DFT results

When C$_{12}$H$_{6}$O$_{2}$S$_{2}$ (#14) is calculated with hybrid DFT (HSE06), the calculated least direct gap is 2.56 eV and the calculated band gap with spin-orbit coupling is 2.51 eV. When C$_{5}$H$_{5}$NOS (#33) is calculated with hybrid DFT (HSE06), the calculated least direct gap is 4.09 eV and the calculated band gap with spin-orbit coupling is 3.96 eV.